Computed values

We ran DFT-r2SCAN on monoclinic LiNi₅ (space group #12) and found that its density is 7.91 g/cm³, its energy above competing phases is 35 meV/atom, its cohesive energy is 4.11 eV/atom and its states at Fermi level is 0.93 per eV per atom.